Formula; Space group; Theory; Remark; Formation enthalpy [eV/atom]
Cd2HgS2Se; Cmc2_1, no. 36; r2SCAN+SOC; doubtful: it includes the strain energy of another functional's geometry; -0.62
niobium vanadium oxide (NbV3O10); P1, no. 1; GGA-PBEsol; -; -2.41